First-principles data

Compound	Symmetry	Case	Functional	Remark	Result
AsP3Nb4O16	P1	-	PBE	doubtful: it includes the strain energy of another functional's geometry	excess enthalpy over a mechanical mixture of Pna21 AsNbO4 and Pna21 PNbO4 -2.275 meV atom⁻¹
SnBi2Te4 (tin bismuth telluride)	-	sheet	WC	-	ionization potential 5.09 eV
Pb-Ti compound PbTi3	P6_3/mmc	(0001) surface, 9.4 Å thick layer	PBE	-	average DOS within approximately ±0.2 eV of the Fermi level 1.512 states/eV per atom
SnSiGe2	I-42d	(110) surface, H-terminated 6.3 Å slab	HSE06@PBE	-	calculated band-gap energy 1.83 eV
GeSb2Se4	R3m	-	AM05	doubtful: it includes the strain energy of another functional's geometry	E_f -0.23 eV atom⁻¹
Zr2SSe2Te	P3m1	I substituting for Te (site 2 of 2), 1 in 8	PBE+D3(BJ)	-	substitutional energy -0.99 eV
Na2Bi2Se3S	Imm2	-	LDA	-	D_calc 6.245 g/cm^3; ⟨dNN⟩ 2.841 angstrom; a 5.727 angstrom; lattice constant b 5.779 angstrom; unit cell dimension c 11.78 angstrom; mean S–neighbor distance (6 nearest neighbors) 2.873 angstrom
Sn2SiGeO8	Pmmm	-	PBEsol	-	hole effective mass (harmonic mean over directions) 1.669 m0